## PtSi₄C₄Sn (space group P3m1, trigonal), biaxial ε∥ = +1%, (112̄0) plane
HSE12s+SOC results
calculated VBM–CBM gap: 0.00 eV

## Zn₂NiCu (space group P4/mmm, tetragonal)
rMS-RPBEl results
formation energy: -0.17 eV atom⁻¹

## Si₃Ge₇ (space group R3m, rhombohedral), biaxial ε∥ = -1%, (0001) plane
GAM results
average volume per atom: 22.8 Å³/atom

## Sr₂PdAl (space group R3m, rhombohedral)
rev-vdW-DF2 results
average volume per atom: 33.4 Å³/atom

## PdTeSe (space group P2₁/c, monoclinic), ε_[010] = +0.8%, uniaxial
v2-sregTM results
DOS within ~0.4 eV of EF: 0.542 states/eV per atom

## LaAg₂Al₃ (space group P6/mmm, hexagonal)
LDA results
formation energy: -0.43 eV atom⁻¹

## Be2Al2Si2P5N (space group P1)
HSE06 results
remark: doubtful: it includes the strain energy of another functional's geometry
formation energy referenced to the Cc phases of BeAlSiN₃ and BeAlSiP₃: 154.7 meV atom⁻¹

## IrIn₆ (space group P4/mmm, tetragonal)
PET-OMAD-S (machine-learned potential) results
B0: 62 GPa

## MgCN2 (space group R-3m)
r2SCAN results
lattice thermal conductivity (κxx + κyy + κzz)/3 at 300 K: 27.82 W/m·K
κL (⊥ c, 300 K): 26.35 W/m·K
κL,c(300 K): 30.75 W/m·K
directionally averaged lattice thermal conductivity at 300 K without isotope scattering: 28.91 W/m·K

## In5AlN3As3 (space group P3m1)
SCAN results
remark: doubtful: it includes the strain energy of another functional's geometry
formation energy: -0.06 eV atom⁻¹

## LaNiBi (space group P63/mmc)
PET-OMat-S (machine-learned potential) results
average volume per atom: 25.1 Å³/atom

## SrPdF₆ (space group R3̄, rhombohedral)
PBEsol results
ε(0): 5.5

## Heusler Co2MnGa (space group Fm-3m), -0.8% uniaxial strain along [110]
optB86b-vdW results
DOS within ~0.2 eV of EF: 0.574 states/eV per atom
average vF: 1.857 10⁵ m/s
spin polarisation in the vicinity of the Fermi level: 74.60 %
maximum local spin moment: 2.677 Bohr magnetons
experiment: unstrained Co2MnGa (L21, Fm-3m): ordered moment 3 μB (for Mn)

## Ga2Se2Te (space group I41md), -3% biaxial strain in the (110) plane
TPSS results
strain energy Es: 6.896 meV atom⁻¹
average of the two in-plane principal stresses (tension taken as positive): -1.188 GPa

## Ba₂Sb₂O₅ (space group P2₁/c, monoclinic)
HSE06 results
calculated VBM–CBM gap: 2.83 eV

## Ag2ZnSnS3Se (space group P1)
PET-MAD-S 1.6 (machine-learned potential) results
average volume per atom: 23.8 Å³/atom